Ag at the Σ5 (210)[001] symmetric tilt grain boundary of Rh (fcc), solute coverage 1.24 atoms/nm² by r2SCAN meta-GGA (remark: this method missed its lab check) => segregation energy from its most stable site in bulk Rh (negative if bound) (most stable site) -0.81 eV
m-ZrO<sub>2</sub>(-111) hydroxylated with 4.5 bridging OH nm⁻², reaction Mo(CO)6 → MoC6O6* (in which its C bonds to the surface's O), supercell area 1.33 nm², p<sub>gas</sub> = 10 Pa by transition-state theory on optB88-vdW//r²SCAN+rVV10 (remark: r2SCAN+rVV10 missed its lab check on sticking probabilities; with estimated vibrations) => log10 of the rate constant of the reaction from the adsorbed state in s⁻¹ (250 °C) 4.4
In-Ga-Zn oxide (amorphous, 2:3:1 metal atomic ratio), Ga atom (bonded to 5 O; 3.39 Å from the defect) at an O vacancy holding one H (charge -1; as H on metal; the missing O was bonded to 1 In, 2 Ga and 1 Zn; nearest metals Zn at 1.5 Å, Ga at 1.8 Å, Ga at 2.1 Å, Zn at 2.6 Å and In at 3.6 Å) by LAK on r²SCAN geometries (remark: such values missed their lab check; a learned potential made the glass; metals trap two of the electrons, and in HSE06 such forms are almost never as stable as charge +1) => quadrupole coupling C_Q of ⁷¹Ga -28.8 MHz
gas-phase reaction Ni2Cl4 → 2 NiCl2 by r²SCAN+rVV10//PBE0-D3(BJ) (remark: not checked against measurements; a ground state's spin is unsure) => dissociation enthalpy at 298 K 131.4 kJ/mol
CHCHCCHCHC(ads) → CCHCHC(ads) + C<sub>2</sub>H<sub>2</sub>(ads) on W(110) by rev-vdW-DF2 => C-C distance in the transition state (breaking bond) 1.84 Å, magnitude of the transition state's imaginary frequency (rigid slab) 280 cm-1, net Bader charge on the adsorbate in the transition state -2.86 e, zero-point correction to the forward barrier -0.03 eV
H interstitial in amorphous In-Ga-Zn-O (In:Ga:Zn = 4:2:3), simulation cell of 168 atoms, sample ID 3, Fermi level at the conduction band bottom, energies vs. ½H<sub>2</sub> by HSE06 hybrid DFT (remark: a learned potential made the glass; not checked against measurements) => formation energy at the most stable site (charge +1) -1.34 eV, formation energy at the most stable site (charge -1, counting only the hydride at -1) -0.10 eV
clean TiN(100) surface, reaction Mo(cht)(CO)3 → Mo(cht)(CO)2* + CO* (Mo(cht)(CO)3 = tricarbonyl(cycloheptatriene)molybdenum), slab cell with a surface area of 1.16 nm² by RPBE//r²SCAN+rVV10 (remark: not checked against measurements) => reaction energy (from the separated reactants to the adsorbed products, with the surface annealed) 0.30 eV
amorphous InGaZnO4, O atom (bonded to 2 In, 1 Ga and 1 Zn; 2.49 Å from the defect) at interstitial H (charge +1; as a hydroxyl; nearest metals Ga at 2.5 Å, In at 2.6 Å, In at 2.8 Å, Zn at 2.8 Å and Ga at 2.8 Å) by LAK on r²SCAN geometries (remark: such values missed their lab check; a learned potential made the glass; the sign means little, as η is near 1) => quadrupole coupling C_Q of ¹⁷O 2.71 MHz
gas-phase dissociative electron attachment e⁻ + SnHEt2 → SnHEt + C2H5⁻ by r²SCAN-D4//ωB97X-D3(BJ) (remark: not checked against measurements) => thermochemical threshold energy at 0 K 1.92 eV
the aqueous cleavage of the Si-O bond of Si(OSiH3)F2-OSiH3 (a cluster model of SiO2) by H3PO4 with H3O⁺, 3 further explicit waters, etchant at 1 mol/L, its parts already together, associative path by ωB97M-V/C-PCM//B3LYP-D4 (remark: this method missed its lab check; in ωB97M-V/SMD it lies below a neighboring minimum, so is no barrier from that side) => Gibbs energy of the first transition state relative to the separated reactants (Si-O forms, 25 °C) 80.7 kJ/mol, Gibbs energy of the second transition state relative to the separated reactants (H transfer, 25 °C) 55.0 kJ/mol
β-Si<sub>3</sub>N<sub>4</sub> (P6<sub>3</sub>/m, hexagonal), Mg incorporated on the Si sublattice, charge 0, Cs symmetry, atom: the defect's Mg, with 4 N as neighbours by r2SCAN meta-GGA (remark: a nearby empty level may soften the modes too much) => on-site force constant (stiffest axis, with all other atoms held) 21.0 eV/Å², on-site force constant (middle axis, with all other atoms held) 16.6 eV/Å², on-site force constant (softest axis, with all other atoms held) 12.9 eV/Å²
CH3 adsorbed on Si-terminated ZrSi2(021) (axes c < a < b) by optB88-vdW//rev-vdW-DF2 (remark: the same calculation in rev-vdW-DF2 missed its lab check on binding energies) => harmonic free energy of adsorption at 10 Pa (200 °C) -1.50 eV, harmonic free energy of adsorption at 10 Pa (300 °C) -1.26 eV, harmonic free energy of adsorption at 10 Pa (400 °C) -1.02 eV